{"compound": "WRh3", "space_group": "Pm-3m", "method": "r²SCAN", "a-axis length [Å]": 3.833, "crystal density [g/cc]": 14.52, "average nearest-neighbor distance [Å]": 2.711, "shortest nearest-neighbor distance [Å]": 2.711}
{"compound": "UFe5Si3", "space_group": "P4/mmm", "system": "Ge substituting for Si (8-fold site), 1 in 12", "method": "PBEsol", "remark": "doubtful", "a-axis length [Å]": 3.879, "lattice constant c [Å]": 7.470, "⟨d⟩ from the doped site to its 8 NNs [Å]": 2.427, "atomic volume change ΔΩ/Ω0 [%]": 0.577}
{"compound": "ScZr7", "space_group": "No. 71", "method": "r²SCAN", "a-axis length [Å]": 3.170, "length of lattice vector b [Å]": 9.913, "lattice constant c [Å]": 11.97, "crystal density [g/cc]": 6.035, "average nearest-neighbor distance [Å]": 3.006, "shortest nearest-neighbor distance [Å]": 2.975}
{"compound": "Sc6AsS5", "space_group": "No. 12", "system": "Ti-for-Sc substitution (Ti_Sc) (site 2 of 2), Ti doping level: 4.17%", "method": "r²SCAN", "a-axis length [Å]": 6.432, "length of lattice vector b [Å]": 11.13, "lattice constant c [Å]": 6.424, "⟨d⟩ from the doped site to its 6 NNs [Å]": 2.591, "atomic volume change ΔΩ/Ω0 [%]": -0.515}
{"compound": "wurtzite InP", "system": "Re-for-In substitution (Re_In), 1 of 18 replaced", "method": "HSE06", "a-axis length [Å]": 4.145, "lattice constant c [Å]": 6.804, "⟨d⟩ from the doped site to its 4 NNs [Å]": 2.322, "atomic volume change ΔΩ/Ω0 [%]": -1.439}
{"compound": "WC-type TaN", "system": "Pd-for-Ta substitution (Pd_Ta), Pd doping level: 5.56%", "method": "r²SCAN", "a-axis length [Å]": 2.945, "lattice constant c [Å]": 2.875, "⟨d⟩ from the doped site to its 6 NNs [Å]": 2.384, "atomic volume change ΔΩ/Ω0 [%]": 0.306}
{"compound": "famatinite-type Cu3AsSe4", "system": "Na-for-Cu substitution (Na_Cu) (site 2 of 2), 1 of 15 replaced", "method": "r²SCAN", "a-axis length [Å]": 5.584, "lattice constant c [Å]": 11.22, "⟨d⟩ from the doped site to its 4 NNs [Å]": 2.707, "atomic volume change ΔΩ/Ω0 [%]": 2.123}
{"compound": "LiP", "space_group": "No. 14", "system": "Na-for-Li substitution (Na_Li) (9-fold site), 1 of 32 replaced", "method": "r²SCAN", "a-axis length [Å]": 5.608, "length of lattice vector b [Å]": 4.970, "lattice constant c [Å]": 10.28, "⟨d⟩ from the doped site to its 9 NNs [Å]": 2.868, "atomic volume change ΔΩ/Ω0 [%]": 1.093}
{"compound": "AuCu2Sn3", "space_group": "No. 148", "method": "r²SCAN", "a-axis length [Å]": 7.307, "lattice constant c [Å]": 15.59, "crystal density [g/cc]": 9.399, "average nearest-neighbor distance [Å]": 2.612, "shortest nearest-neighbor distance [Å]": 2.544}
{"compound": "HfZr2NbN4", "space_group": "P4/mmm", "system": "Bi substituting for Zr, 1 in 8", "method": "r²SCAN", "a-axis length [Å]": 3.225, "lattice constant c [Å]": 9.165, "⟨d⟩ from the doped site to its 6 NNs [Å]": 2.376, "atomic volume change ΔΩ/Ω0 [%]": 2.472}
{"compound": "VCo3", "space_group": "No. 221", "system": "Nb-for-Co substitution (Nb_Co), Nb doping level: 4.17%", "method": "PBEsol", "a-axis length [Å]": 3.497, "⟨d⟩ from the doped site to its 12 NNs [Å]": 2.553, "atomic volume change ΔΩ/Ω0 [%]": 2.679}
{"compound": "LaPd4Ag2", "space_group": "I4/mmm", "method": "r²SCAN", "a-axis length [Å]": 6.848, "lattice constant c [Å]": 5.444}
{"compound": "FrZnAs", "space_group": "No. 187", "system": "In-for-Zn substitution (In_Zn), 1 of 12 replaced", "method": "r²SCAN", "a-axis length [Å]": 4.287, "lattice constant c [Å]": 6.109, "⟨d⟩ from the doped site to its 3 NNs [Å]": 2.619, "atomic volume change ΔΩ/Ω0 [%]": 2.118}
{"compound": "Pt2NiGa", "space_group": "P4/mmm", "method": "r²SCAN", "a-axis length [Å]": 3.894, "lattice constant c [Å]": 3.611}
{"compound": "V2Ru", "space_group": "No. 139", "method": "r²SCAN", "a-axis length [Å]": 2.960, "lattice constant c [Å]": 9.033}
{"compound": "Ba2Pt3PdGa4", "space_group": "No. 21", "method": "PBEsol", "a-axis length [Å]": 6.297, "length of lattice vector b [Å]": 6.346, "lattice constant c [Å]": 10.23}
{"compound": "Sr6ZrO8", "space_group": "Fm-3m", "system": "P substituting for O (6-fold site), 6.25% P", "method": "r²SCAN", "a-axis length [Å]": 10.34, "⟨d⟩ from the doped site to its 6 NNs [Å]": 2.749, "atomic volume change ΔΩ/Ω0 [%]": 5.298}
{"compound": "IrSe2", "space_group": "No. 62", "system": "Nb-for-Ir substitution (Nb_Ir) (site 2 of 2), 1 of 16 replaced", "method": "r²SCAN", "a-axis length [Å]": 21.21, "length of lattice vector b [Å]": 3.753, "lattice constant c [Å]": 6.042, "⟨d⟩ from the doped site to its 6 NNs [Å]": 2.552, "atomic volume change ΔΩ/Ω0 [%]": 1.096}
{"compound": "LaZnAl", "space_group": "C2/m", "method": "r²SCAN", "a-axis length [Å]": 10.73, "length of lattice vector b [Å]": 4.664, "lattice constant c [Å]": 7.680, "crystal density [g/cc]": 5.550, "average nearest-neighbor distance [Å]": 2.822, "conventional-cell β [degrees]": 134.0}
{"compound": "CeNiBi", "space_group": "No. 216", "method": "PBEsol", "a-axis length [Å]": 6.498, "crystal density [g/cc]": 9.873, "average nearest-neighbor distance [Å]": 2.814, "mean interatomic distance between cerium and its 4 nearest neighbouring atoms [Å]": 2.814}
{"compound": "ordered Hf0.6Zr0.4S0.8Se1.2", "system": "Sb-for-Hf substitution (Sb_Hf) (next to 6 Se) in a sheet, 1 of 6 replaced", "method": "r²SCAN", "a-axis length [Å]": 3.757, "length of lattice vector b [Å]": 16.39, "thickness between the outermost atoms [Å]": 3.336, "⟨d⟩ from the doped site to its 6 NNs [Å]": 2.743, "ΔA_atom/A_atom [%]": 1.019}
{"compound": "NbCrN", "space_group": "No. 129", "system": "vanadium-for-Nb substitution, V doping level: 12.5%", "method": "r²SCAN", "a-axis length [Å]": 2.990, "lattice constant c [Å]": 7.333, "⟨d⟩ from the doped site to its 5 NNs [Å]": 2.132, "atomic volume change ΔΩ/Ω0 [%]": -1.590}
{"compound": "HgI2", "system": "In-for-Hg substitution (In_Hg) in a sheet, 1 of 8 replaced", "method": "r²SCAN", "a-axis length [Å]": 9.039, "thickness between the outermost atoms [Å]": 6.714, "⟨d⟩ from the doped site to its 4 NNs [Å]": 2.948, "ΔA_atom/A_atom [%]": 2.244}
{"compound": "stannite Cu2ZnSnSe4", "system": "Ir-for-Cu substitution (Ir_Cu), 1 of 8 replaced", "method": "r²SCAN", "a-axis length [Å]": 5.718, "lattice constant c [Å]": 11.41, "⟨d⟩ from the doped site to its 4 NNs [Å]": 2.410, "atomic volume change ΔΩ/Ω0 [%]": 0.895}